crystal; system; functional; remark; interatomic distance from Ti averaged over its first nearest neighbors (1NN) [angstrom]; shortest Ti nearest-neighbor distance [angstrom]; d_max(Ti–NN) [angstrom]; deviation of the titanium position from the ideal site [angstrom]; ⟨dNN⟩ of the replaced atom in the pure host [angstrom]
Zn2SnO4 (P4122) with 25% of the Sn sites occupied by Ti (3.1×10²¹ cm⁻³); periodic array of neutral dopants, at the undoped r2SCAN lattice, site symmetry 2; DFT-r2SCAN; not checked against measurements; 2.007; 1.874; 2.148; 0.11; 2.076